Computed values

Formula & Space group & System & Theory & Remark & Result \\
\hline
α-cristobalite SiO$_2$(101) surface with 4.9 single silanol groups per nm² & - & band of the Si-O stretch of OH bonded to Si (mixed with the bend of OH bonded to Si; motion of the slab's own bonds; 8 modes per cell) at the reacting site before the step O-H* + MoCl5 → O-MoCl4* + HCl, supercell cross-section 1.6 nm² & r²SCAN+rVV10 & - & average length of the stretching bonds 1.630 Å; Cartesian force constant of the bonded pair projected onto the bond axis 26.4 eV/Å²; contribution of the assigned motion to the band 52 % \\
amorphous In-Ga-Zn oxide (In:Ga:Zn = 3:2:1) & - & O atom (bonded to 2 In and 1 Zn at 2.00 to 2.12 Å), defect-free, quenched sample 7 & r2SCAN & such values missed their lab check; a learned potential made the glass; the sign means little, as η is near 1 & ¹⁷O quadrupole coupling constant (C_Q) -3.75 MHz; EFG tensor asymmetry 0.90 \\
amorphous In-Ga-Zn-O (In:Ga:Zn = 1:2:1) & - & O atom (bonded to 1 In and 2 Ga; 3.68 Å from the defect) at an O vacancy holding one H (charge +1; as H on metal; the missing O was bonded to 1 In and 2 Ga; nearest metals Ga at 1.8 Å, Ga at 2.2 Å, In at 3.3 Å, In at 3.4 Å and Ga at 3.5 Å) & LAK on r²SCAN geometries & such values missed their lab check; a learned potential made the glass & ¹⁷O quadrupole coupling constant (C_Q) 4.94 MHz \\
a-GaZnO (Ga:Zn = 1:5) & - & Zn atom (bonded to 4 O; 3.42 Å from the defect) at an O vacancy with one H 2.3 Å away (charge -1; as H on metal; the missing O was bonded to 2 Ga and 1 Zn; the metals nearest to the vacant site are Ga at 1.6 Å, Ga at 1.8 Å, Zn at 2.5 Å, Zn at 2.9 Å and Zn at 3.3 Å) & r2SCAN & such values missed their lab check; a learned potential made the glass; metals trap two of the electrons, and in HSE06 such forms are almost never as stable as charge +1 & zinc-67 quadrupolar coupling C_Q 26.0 MHz; EFG tensor asymmetry 0.87 \\
monoclinic HfO$_2$ & - & sulfur-titanium pair ($\mathrm{S_{O}}$–$\mathrm{Ti_{Hf}}$), charge -2, spin 1, on the O site with 3 Hf at a mean 2.08 Å, about C1 symmetry, nucleus: O with 3 Hf at 2.09 to 2.21 Å and 1 Ti at 2.16 Å, 2.16 Å from the atom with the most spin & r²SCAN on HSE06 geometries & in a test radical the isotropic part was over 25% off the all-electron value & isotropic ¹⁷O HFCC -0.90 MHz; anisotropic ¹⁷O hyperfine coupling constant b (A∥ = a + 2b) -1.47 MHz \\
Si & Fd$\bar{3}$m & interstitial magnesium atom at a 90° Shockley partial dislocation, Burgers vector 1/6⟨112⟩, line along ⟨110⟩, glide plane (111), core structure: glide set, with the single-period reconstruction, one defect per 15.4 Å of line & HSE06 on r²SCAN geometries & the same calculation in r2SCAN missed its lab check; the clean core has a lower form, which was corrected for & dislocation binding energy for a Fermi level 0.1 eV above the valence band maximum, positive if attractive 0.70 eV; dislocation binding energy for a Fermi level 0.98 eV above the valence band maximum, positive if attractive 1.18 eV \\
gaseous MoO2(OH)2 & - & name: dihydroxodioxomolybdenum & binary-encounter-Bethe (BEB) theory on G0W0 levels//ωB97X-D3(BJ) & not checked against measurements & electron-impact ionization rate constant (Maxwellian EEDF, T$_e$ = 2 eV) 1.1e-16 m³/s; electron-impact ionization rate constant (Maxwellian EEDF, T$_e$ = 3 eV) 1.3e-15 m³/s; electron-impact ionization rate constant (Maxwellian EEDF, T$_e$ = 5 eV) 1e-14 m³/s; electron-impact ionization rate constant (Maxwellian EEDF, T$_e$ = 10 eV) 6.4e-14 m³/s \\
3C-SiC & F$\bar{4}$3m & platinum-for-silicon substitution, total spin moment of 2 μB in the 0 charge state and 3 μB in the -1 charge state & HSE06 & the spin is unsure; such values missed their lab check & photoluminescence linewidth at 0 K for recombination of a valence-band hole with the defect in charge state -1 0.34 eV \\
Si$_2$N$_2$O in the amorphous state & - & reaction Si-N + CH3OH → Si-OCH3 + H-N of one molecule with one Si-N bond, cleavage of one typical 1.75 Å bond between the attacked Si (bonded to 1 O, 3 N) and N (bonded to 3 Si, at 87° and 134° to the cleaved bond) & PBE0-D3(BJ) on r²SCAN+rVV10 geometries & barely checked against measurements; a learned potential made the glass; other bonds change too; probably about 0.2 eV too low, to judge by coupled cluster on molecules; includes the molecule's move from another atom, where it may react more easily; the attacked bond doesn't fully break & energy barrier relative to the most stable pre-reaction complex at the bond 3.47 eV \\
HfZrO$_4$ & Pc & tungsten-for-hafnium substitution, polar orthorhombic phase, Hf and Zr in alternate (001) planes, charge -2, spin 1, about C1 symmetry, nucleus: Zr with 7 O at 2.06 to 2.33 Å and 1 W at 2.87 Å, 2.87 Å from the atom with the most spin & DD-PBE0 on HSE06 geometries & not checked against measurements; this charge is never the stable one & quadrupolar coupling constant of ⁹¹Zr 28.0 MHz \\
HfSiO$_4$ & I4$_1$/amd & nitrogen-silicon pair ($\mathrm{N_{O}}$–$\mathrm{Si_{Hf}}$), charge 0, spin 1/2, about Cs symmetry, nucleus: Hf with 7 O at 2.11 to 2.25 Å and 1 N at 2.41 Å, 2.41 Å from the atom with the most spin & r²SCAN on HSE06 geometries & - & atomic spin population (Voronoi partitioning) -0.011 electrons \\
Sr-substituted polar orthorhombic Hf$_{0.5}$Zr$_{0.5}$O$_2$ with Sr on 3.12% of cation sites and 1.56% of the O sites vacant to compensate it & - & (001) layer under equibiaxial strain of +1%, one Zr$_{16}$Hf$_{15}$SrO$_{63}$ special quasi-random cell, domain-wall-free polarization reversal through the tetragonal phase & r2SCAN & not checked against measurements & polarization reversal barrier 54.0 meV per formula unit; energy difference between the reversed and initial states at fixed dopant positions 24.3 meV per formula unit; half of the polarisation reversal 2P_s along the c-axis 43.2 μC/cm² \\
the transition state of the gas-phase ligand exchange NbCp(CO)4 + AlCl3 → NbCl(CO)4 + AlCpCl2 & - & singlet path, step 1 of 2 & ωB97X-D3(BJ) & - & imaginary-mode wavenumber (magnitude) 104 cm-1; Hirshfeld fragment charge (first reactant) 0.26 e \\
polar o-HfO$_2$ co-doped on the cation sublattice with Sc (9.38%) and V (9.38%) & - & zero stress, single Hf$_{26}$Sc$_3$V$_3$O$_{64}$ SQS, single domain, axis 1 ∥ long axis, axis 3 ∥ P (fluorite reference) & r²SCAN+rVV10 & not checked against measurements & e31 -2.64 C/m2; e32 -1.41 C/m2; e15 -0.69 C/m2; e24 0.32 C/m2 \\
amorphous In-Ga-Zn-O (In:Ga:Zn = 10:1:1) & - & O atom (bonded to 4 In; 2.56 Å from the defect) at interstitial H (charge -1; as H on metal; nearest metals Ga at 1.6 Å, In at 2.9 Å, In at 3.1 Å, Zn at 3.2 Å and In at 3.3 Å) & HSE06 on r²SCAN geometries & such values missed their lab check; a learned potential made the glass; the structure isn't a minimum in HSE06; usually not the lowest form at this charge & ¹⁷O quadrupole coupling constant (C_Q) -3.01 MHz \\
bare rutile TiO2(110) & - & surface Ti atom (bonded to 5 O, and to O of the adsorbate; 1.0 Å below the adsorbate-free surface's top heavy atom) beside the adsorbed product of the step H2O → OH* + H* (H2O dissociates at a bond to H), coverage 0.87 per nm² & r²SCAN ΔSCF on r²SCAN+rVV10 geometries & the product may have lower forms; less sure, as electrons probably drifted into a level that the hole pulls down; less sure for a transition metal in a compound & Ti 2p3/2 binding energy shift relative to the substrate peak 0.31 eV; ΔBE_final(Ti 2p3/2) vs. substrate peak 0.27 eV \\
Si–N bond cleavage in the silicon nitride cluster model Si(NHSiH$_3$)(NH$_2$)$_2$-NH$_2$ by F⁻ with NH$_4$⁺ in aqueous solution & - & microsolvated by 3 additional H2O, c(preassociated etchant) = 1 mol/L, associative path & r²SCAN-D4/SMD//B3LYP-D4 & this method missed its lab check; the change with temperature is unreliable; ωB97M-V's Si-N barriers are far below those from measured etch rates & common logarithm of the transition-state theory (TST) rate per bond per second with 1 molar pre-associated etchant at 80 °C 6.1 \\
a-InGaO (In:Ga = 1:5) & - & O atom (bonded to 1 In and 2 Ga; to 1 In and 3 Ga without the defect; 2.90 Å from the defect) at an O vacancy holding one H (charge -1; as H on metal; the missing O was bonded to 3 Ga; nearest metals Ga at 2.0 Å, Ga at 2.2 Å, Ga at 2.2 Å, Ga at 3.4 Å and In at 3.5 Å) & r2SCAN & not checked against measurements; a learned potential made the glass; it may ionize in a larger cell; metals trap two of the electrons, and in HSE06 such forms are almost never as stable as charge +1; without the cell's charged background, about 0.2 eV higher per unit of positive charge; with the core hole its sign may differ & O 1s binding energy shift in the initial-state approximation, relative to the O mean in the pristine film 0.27 eV; O 1s BE shift (initial state only, same atom, defective minus pristine) -0.26 eV \\
substitutional B on the Ta site in amorphous Ni$_{50}$Ta$_{50}$ & - & unweighted average over sites & r2SCAN & this method missed its lab check; a learned potential made the glass; some hops differ from the host atom's; only 1 site gave a value; sites were chosen for an easy hop of the host's atom & relative activation energy for vacancy hopping vs Ta (barrier difference less binding) 0.95 eV \\
S-site Sc in free-standing 2H-MoS$_2$ single layer & - & - & r²SCAN+rVV10 & a lower bound, as the guest's own compounds aren't counted; not checked against measurements & neutral-state formation energy at Mo-rich chemical potentials, with hexagonal close-packed scandium as the Sc source 0.33 eV; neutral-state formation energy at S-rich chemical potentials, with hexagonal close-packed scandium as the Sc source 1.72 eV \\
Si_3≡C• defect near the interface of SiO$_2$ on the polar faces of 4H-SiC & - & 0.8 Å into the 4H-SiC from interface 2, the C face, (000-1), of 4H-SiC against SiO2, total charge +1, reaction: among the atoms of C-H + H in a bond of the channel, a step that breaks C-H and Si-H and forms C-H and C-Si & r2SCAN & one path at one site in one model; a more direct path may be much lower; the products have a lower arrangement; only H's modes are counted; the same calculation in HSE06 missed its lab check & zero-point vibrational energy (ZPVE) correction to the forward barrier height, with H -0.107 eV; ZPE correction to the forward barrier (D) -0.076 eV; ΔZPE of the reverse barrier with hydrogen -0.104 eV; ΔE$_{ZPE}$,rev (D) -0.074 eV; reaction ZPE change, products minus reactants, with ¹H -0.003 eV; ZPE correction to ΔE$_{rxn}$ with D in place of H -0.002 eV \\
GaN & - & calcium-indium pair ($\mathrm{Ca_{Ga}}$–$\mathrm{In_{Ga}}$), charge 0, spin 1/2, about C1 symmetry, nucleus: N with 4 Ga at 1.92 to 1.96 Å, 2.88 Å from the atom with the most spin & r²SCAN on HSE06 geometries & in a test radical the isotropic part was over 25% off the all-electron value & isotropic ¹⁴N hfcc 4.83 MHz; ¹⁴N anisotropic hyperfine constant b (A∥ = a + 2b) 3.78 MHz \\
a-GaZnO (Ga:Zn = 1:2) & - & Ga atom (bonded to 4 O; 2.28 Å from the defect) at interstitial H (charge +1; as a hydroxyl; nearest metals Ga at 2.3 Å, Zn at 2.4 Å, Ga at 2.4 Å, Ga at 2.6 Å and Zn at 2.7 Å) & HSE06 on r²SCAN geometries & such values missed their lab check; a learned potential made the glass & ⁷¹Ga C_Q 7.9 MHz \\
dissociation of adsorbed SiH$_4$ into adsorbed SiH$_3$ and H on W-covered, Si-terminated tetragonal WSi$_2$(112) (18.5 W nm⁻²) & - & cell cross-section 1.24 nm^2 & optB88-vdW//rev-vdW-DF2 & not checked against measurements; an adsorbed state may be short-lived; it may split as it lands; the layer is metastable & ΔE$_{rxn}$ (species adsorbed separately) -1.02 eV \\
Hf(NMe2)4 adsorbed on bare tetragonal SrTiO3(001), SrO-ended & - & coverage 0.83 × 10¹⁴ cm⁻², molecular state & rev-vdW-DF2//r²SCAN+rVV10 & not checked against measurements; the real surface's reconstruction is left out & E$_{ad}$ (negative values indicate attraction to the surface) -2.50 eV \\
amorphous HfO$_2$ layer contacted on both sides by Pt(111) & - & Pt atom (bonded to 1 O at 2.00 Å and 9 Pt at 2.61 to 2.99 Å; bonded to the added O; 2.3 Å into the electrode from the electrode's outer plane) at interstitial O (2.9 Å into the electrode from the electrode's outer plane) in a stack & LAK ΔSCF on r²SCAN geometries & atoms' shifts narrowly missed their lab check; one small model of the interface; the stack has a lower, rebuilt form; includes a wider rearrangement of the stack & Pt 4f XPS chemical shift from the mean line of the electrode interior in the defect-free stack 0.54 eV \\
CoCp2 adsorbed on bare Rh(111) & - & coverage 1.01 × 10¹⁴ cm⁻², molecular state & r²SCAN+rVV10 & this method missed its lab check; partly dissociated, with a bond stretched by over 18% & E$_{ad}$ (negative values indicate attraction to the surface) -3.39 eV \\
reaction Ni(iPr-amd)2(g) + 2 SiH3N(CH3)2(g) → NiSi2(s) + 7 C2H4(g) + 6 HCN(g) + 9 H2(g) & - & iPr-amd: N,N'-diisopropylacetamidinate & ωB97M(2) with measured sublimation enthalpies and rev-vdW-DF2's formation energy of the solid & the same calculation in ωB97M-V missed its lab check & change in enthalpy on reaction, ΔH, at 298 K 13.34 eV \\
hydroxylated β-Ga$_2$O$_3$(010) with a terminal-OH coverage of 5.8 per nm² and a bridging-OH coverage of 5.8 per nm² & - & reaction O-InCl2* + H2O → O-InCl(OH)* + HCl (co-reactant's ligand exchange; following O-H* + InCl3 → O-InCl2* + HCl; the grafted In is bonded to one O and two OH of the surface), periodic surface cell, 1.37 nm² & transition-state theory on rev-vdW-DF2//r²SCAN+rVV10 & r2SCAN+rVV10 missed its lab check on barriers; the barrier may be largely the molecule's release from another site; the products lie above the transition state & log10(k/s⁻¹) from the adsorbed state at 300 °C 4.9; log10(k/s⁻¹) from the adsorbed state at 400 °C 6.1 \\
N$_2$H$_4$ adsorption on the pristine TiN(111) slab with Ti termination & - & coverage 1.08 per nm², reacted: split into 2 × NH2 (on Ti), 1 N-N bond opened & rev-vdW-DF2 & the same calculation in r2SCAN+rVV10 missed its lab check; other products may be lower & ΔE$_{ads}$, reactive, from the gas phase (exothermic < 0) -5.71 eV \\
the reaction CH3N(C)CH(O)CHN(C)CH3* → CH3N(C)CHCHO* + CH3NC* on Co(0001) & - & - & r²SCAN+rVV10//rev-vdW-DF2 & the same calculation in rev-vdW-DF2 missed its lab check & energy barrier for the surface reaction from the adsorbed initial state 0.15 eV \\
Ge diffusion along the coincidence interface of Ru(0001) with Ti-terminated TiN(111) & - & matched at 16:13 surface cells, rotated by 13.9°, TiN strained by 0.3% and 0.3% & PBEsol & the same calculation in r2SCAN missed its lab check; an idealized interface & Ge_Ru–V_Ru pair migration barrier along [2$\bar{1}$$\bar{1}$0] 2.31 eV; Ge_Ru–V_Ru pair migration barrier along [01$\bar{1}$0] 2.31 eV \\